yttrium molybdate (Y$_{2}$Mo$_{3}$O$_{12}$) [Pba2] / DFT (r2SCAN) / modulus of rigidity 32 GPa / elastic modulus 78 GPa
YMoN3 [Pna21], (010) surface / DFT (r2SCAN) / surface energy per unit area 1.4 J m⁻²
AgZn$_{2}$O$_{4}$B [P2$_{1}$/c] / r²SCAN+rVV10 / formation energy per atom -1.6 eV atom⁻¹
Mg$_{4}$Bi$_{2}$O$_{9}$ [P$\bar{3}$c1], Cl at an interstitial site / DFT (r2SCAN) / Cl binding energy (one added atom) -4.28 eV / relaxation volume of one Cl interstitial 24.1 Å³ / change in total magnetic moment of the cell on adding one Cl atom 0.99 Bohr magnetons
GaCo$_{2}$Zr$_{2}$ [P4/mbm] / DFT (r2SCAN) / D$_{calc}$ 7.56 g/cm³ / formation energy with respect to competing phases 78 meV atom⁻¹ / cohesive energy 5.10 eV atom⁻¹ / electronic DOS g(E$_{F}$) 0.73 per eV per atom
TbRuGa₃ intermetallic [Pm-3m, #221], (111) slab / DFT (r2SCAN) / surface energy per unit area 1.5 J m⁻²
Zr5SiSb3 [P63/mcm], (0001) surface / r²SCAN+rVV10 / surface energy per unit area 1.7 J m⁻²
KV3O7 [Pmmn] / DFT (r2SCAN) / bulk modulus B 36 GPa
CaRhSb [Pnma], compare: mixture / RPBE / V$_{0}$ (RPBE) 22.73 Å³ per atom / ΔE$_{f}$ (RPBE) -0.773 eV atom⁻¹
Ag$_{5}$Mg [P$\bar{6}$2m] / DFT (r2SCAN) / modulus of rigidity 29 GPa / elastic modulus 79 GPa
zircon-type cerium(IV) silicate / hybrid DFT (HSE06) / calculated bandgap 3.2 eV
SnCaSr [Pnma] / DFT (r2SCAN) (remark: no self-trapped carrier was found) / self-trapping energy of the hole polaron 0.00 eV
Ir$_{5}$Fe$_{3}$(221) slab [Cmmm] / RPBE / H adsorption energy (RPBE) -0.43 eV / O adsorption energy (RPBE) 0.11 eV / ΔE_H* − ΔE_O* (RPBE) -0.54 eV
Mn$_{3}$C$_{2}$ [R$\bar{3}$c] / DFT (r2SCAN) / bulk modulus B 241 GPa
Sc$_{5}$O$_{2}$ [C2/c] / DFT (r2SCAN) / bulk modulus B 102 GPa
Ca$_{3}$GeSi$_{2}$O$_{9}$ [C2/c] / DFT (r2SCAN) / D$_{calc}$ 3.21 g/cm³ / formation energy with respect to competing phases 31 meV atom⁻¹ / cohesive energy 6.00 eV atom⁻¹
Sn$_{2}$Zn$_{2}$SbP$_{3}$ [C2] / DD-RSH-CAM with spin-orbit coupling / calculated bandgap 0.9 eV
Ge$_{5}$Te$_{6}$ [R$\bar{3}$m] / hybrid DFT (HSE06) / V/N 28 Å³ per atom
Pt$_{4}$Te$_{3}$I$_{4}$ [P$\bar{1}$] / r²SCAN+rVV10 / bulk modulus B 22 GPa
Ga$_{2}$Mn$_{3}$O$_{8}$ [C2/m] / r²SCAN+U+rVV10 (remark: the magnetic order is undecided) / largest site-resolved magnetic moment 3.34 Bohr magnetons / volume magnetization μ$_{0M}$ 0.94 T / ferromagnetic stabilization energy relative to the lowest competing magnetic order 1 meV per magnetic atom
PdLaAs(10$\bar{1}$2) slab [P6$_{3}$/mmc] / RPBE / H adsorption energy (RPBE) -0.54 eV / O adsorption energy (RPBE) -1.44 eV / ΔE_H* − ΔE_O* (RPBE) 0.89 eV
ZnPd$_{9}$Sb$_{2}$ [P4/mmm] / DFT (r2SCAN) / net magnetic moment μ 0.0 μB per atom
InRu$_{4}$Zr$_{3}$(12$\bar{3}$8) slab [R$\bar{3}$m] / DFT (r2SCAN) / electron work function 3.7 eV
alpha-PbO2-type zinc fluoride / r²SCAN+U, scaled to measurement / Mn²⁺ emission energy (r2SCAN+U) 2.11 eV